At the r2SCAN level, LiPd₂Ga₃ (P3̄m1) shows a theoretical density of 8.23 g/cm3, a ΔE vs. competing phases of 40 meV per atom, a cohesive energy E_c of 3.58 eV atom⁻¹ and an electronic density of states at the Fermi level N(E_F) of 0.22 per eV per atom.